Calculated properties

CdRhF7 (space group Cmcm) | r²SCAN | ΔHf -1.83 eV per atom
tetragonal EuPbCl4 (space group P4/mmm, #123) | r²SCAN | ΔHf -2.07 eV per atom